Simulation summary

Formula, Symmetry, Case, Functional, Remark, Result
ScSi2, No. 11, using the TiSi2 cell parameters, HSE06, -, average DOS within approximately ±0.2 eV of the Fermi level 0.272 states/eV per atom
ZrTi2Se6, No. 164, "uniaxial [1-100] strain of -3.6%, laterally clamped", LAK, -, average DOS within approximately ±0.2 eV of the Fermi level 0.151 states/eV per atom
InAuNiSn, No. 156, -, LDA, -, average DOS within approximately ±0.2 eV of the Fermi level 0.490 states/eV per atom; mean Fermi speed 7.758 10⁵ m/s
SrZn2AlSi, No. 44, using the CaZn2AlSi cell parameters, PBEsol, -, average DOS within approximately ±0.2 eV of the Fermi level 0.196 states/eV per atom; intraband plasma frequency ωp (isotropic average) 4.415 eV; directionally averaged resistivity–mean free path product 22.00 10⁻¹⁶ Ω m²
ordered PbZnS1.5Se0.5, No. 166, -, LDA, -, average DOS within approximately ±0.2 eV of the Fermi level 0.068 states/eV per atom
CaZrP, No. 129, -, HSE06, -, average DOS within approximately ±0.2 eV of the Fermi level 0.207 states/eV per atom
VMo2, No. 164, -, LAK, -, average DOS within approximately ±0.2 eV of the Fermi level 0.558 states/eV per atom; mean Fermi speed 5.884 10⁵ m/s
ScZrRuPt, No. 216, "(001) biaxial strain, ε∥ = +2%, ε⊥ = 0", LDA (VWN), -, average DOS within approximately ±0.2 eV of the Fermi level 0.750 states/eV per atom; mean Fermi speed 4.407 10⁵ m/s
Cr2Tl, No. 139, -, WC, -, average DOS within approximately ±0.2 eV of the Fermi level 0.950 states/eV per atom; mean Fermi speed 2.894 10⁵ m/s
CuIn2SnBi, No. 156, -, WC, -, average DOS within approximately ±0.2 eV of the Fermi level 0.539 states/eV per atom
MgTiCuPt, No. 216, -, HISS, -, average DOS within approximately ±0.2 eV of the Fermi level 0.549 states/eV per atom; mean Fermi speed 4.610 10⁵ m/s
Ti2NbCuAl4, No. 47, -, TM, -, average DOS within approximately ±0.2 eV of the Fermi level 0.496 states/eV per atom
TaPtSe3Te, No. 8, -, vdW-DF-cx, "doubtful: the average over energy may be far from the value at the Fermi level itself, and can even change the other way", average DOS within approximately ±0.2 eV of the Fermi level 0.578 states/eV per atom
Au4AgSn3, No. 25, under uniaxial strain of +1% in the [001] direction, TM, -, average DOS within approximately ±0.2 eV of the Fermi level 0.396 states/eV per atom
NbCoGa2, P4/mmm, -3% uniaxial strain along [100], HSE06, -, average DOS within approximately ±0.2 eV of the Fermi level 0.305 states/eV per atom; spin polarization ratio near the Fermi energy -35.36 %; maximum local spin moment 1.299 Bohr magnetons; strain energy 8.615 meV per atom; uniaxial stress (tension positive) -6.789 GPa
TaMo7, No. 123, -, HSE06, -, average DOS within approximately ±0.2 eV of the Fermi level 0.449 states/eV per atom; modulus of rigidity (Hill average) 133.9 GPa; isotropic Young's modulus in the Voigt–Reuss–Hill (VRH) scheme 346.4 GPa; single-crystal elastic constant C11 443.3 GPa; single-crystal elastic constant C12 227.8 GPa; single-crystal elastic constant C13 163.8 GPa
LaCoNiAs2, No. 119, -, r2SCAN, doubtful: it relaxed to a cell whose proportions differ from the given one's by over 8%, average DOS within approximately ±0.2 eV of the Fermi level 0.446 states/eV per atom; spin polarization ratio near the Fermi energy 1.19 %; maximum local spin moment 1.406 Bohr magnetons
HfSeTe, P3m1, at 3 GPa, MS2, -, average DOS within approximately ±0.2 eV of the Fermi level 0.199 states/eV per atom; mean Fermi speed 3.851 10⁵ m/s
YHfInGa, No. 216, -, rev-vdW-DF2, -, average DOS within approximately ±0.2 eV of the Fermi level 0.986 states/eV per atom; mean Fermi speed 3.627 10⁵ m/s
Zr2WC2, No. 160, -, HSE06, -, average DOS within approximately ±0.2 eV of the Fermi level 0.240 states/eV per atom
ScAuAg, No. 107, under uniaxial strain of -1% in the [110] direction, OFR2, -, average DOS within approximately ±0.2 eV of the Fermi level 0.356 states/eV per atom; mean Fermi speed 5.555 10⁵ m/s; strain energy 1.137 meV per atom; uniaxial stress (tension positive) -1.931 GPa
Zr2CAs, No. 160, using the Ti2CAs cell parameters, r2SCAN, -, average DOS within approximately ±0.2 eV of the Fermi level 0.561 states/eV per atom; mean Fermi speed 4.292 10⁵ m/s; intraband plasma frequency ωp (isotropic average) 4.968 eV; basal-plane Drude plasma energy ħω_p 4.733 eV; intraband plasma energy for polarisation parallel to the c axis 5.409 eV; directionally averaged resistivity–mean free path product 9.784 10⁻¹⁶ Ω m²
SiSn, P3m1, -, HSE06, -, average DOS within approximately ±0.2 eV of the Fermi level 0.146 states/eV per atom
TiPt2, No. 139, using the HfPt2 cell parameters, r2SCAN+D3(BJ)+SOC, -, average DOS within approximately ±0.2 eV of the Fermi level 0.725 states/eV per atom; mean Fermi speed 2.535 10⁵ m/s
Nb4ZnGeC2, No. 187, -, r2SCAN, -, average DOS within approximately ±0.2 eV of the Fermi level 0.404 states/eV per atom
Ca2Mg3Au, No. 166, -, PBEsol, doubtful, average DOS within approximately ±0.2 eV of the Fermi level 0.680 states/eV per atom
AlPt5P, No. 123, -, HSEsol, -, average DOS within approximately ±0.2 eV of the Fermi level 0.096 states/eV per atom
LaPdGaSi, No. 160, -, TASK, -, average DOS within approximately ±0.2 eV of the Fermi level 0.349 states/eV per atom; mean Fermi speed 6.561 10⁵ m/s
ZrPt3Si2, No. 191, -, AM05, -, average DOS within approximately ±0.2 eV of the Fermi level 0.723 states/eV per atom
Nb5Ni, Cmmm, "+2% biaxial strain in the (001) plane, other dimensions held", HSE06, -, average DOS within approximately ±0.2 eV of the Fermi level 0.738 states/eV per atom; strain energy 17.35 meV per atom; mean in-plane stress (negative in compression) 7.877 GPa
ZrInAl2, No. 123, -, PBEsol, -, average DOS within approximately ±0.2 eV of the Fermi level 0.509 states/eV per atom; modulus of rigidity (Hill average) 47.53 GPa; isotropic Young's modulus in the Voigt–Reuss–Hill (VRH) scheme 123.0 GPa; single-crystal elastic constant C11 143.0 GPa; single-crystal elastic constant C12 96.17 GPa; single-crystal elastic constant C13 61.59 GPa
ZrCuSn, No. 186, -, PBEsol, -, average DOS within approximately ±0.2 eV of the Fermi level 0.384 states/eV per atom